rhombohedral SrSnF₆ (space group #148) / DFT-r2SCAN / formation energy: -3.32 eV/atom
rhombohedral ScZn₃AlO₆ (space group #160) / rVV10 (remark: doubtful: it includes the strain energy of another functional's geometry) / formation energy: -2.44 eV/atom
PdSnSe4 (space group C2/m), started as P-1 / rev-vdW-DF2 / formation energy: -0.29 eV/atom
tetragonal Ti₄CrPt₃ (space group #123) / DFT-PBEsol / formation energy: -0.69 eV/atom
monoclinic VCdI₄ (space group #12) / r2SCAN+D3(BJ) / formation energy: -1.01 eV/atom
monoclinic ZnPbHg₆Te₈ (space group #6) / PET-OMAD-S (machine-learned potential) / formation energy: -0.15 eV/atom
cubic ScPtCuGa (space group #216) / DFT-r2SCAN / formation energy: -0.75 eV/atom
monoclinic LiMn₃O₆ (space group #12) / DFT-PBEsol / formation energy: -1.80 eV/atom
La4Ag2PbGa (space group R-3m) / DFT-PBEsol / formation energy: -0.42 eV/atom
monoclinic CdAsP (space group #5) / DFT-HSE06 (remark: doubtful: it includes the strain energy of another functional's geometry) / formation energy: 0.17 eV/atom
rhombohedral ZnHg₆Te₇ (space group #160) / BEEF-vdW (remark: doubtful: it includes the strain energy of another functional's geometry) / formation energy: -0.07 eV/atom
hexagonal FeGa₂Al₆ (space group #189) / DFT-r2SCAN / formation energy: -0.05 eV/atom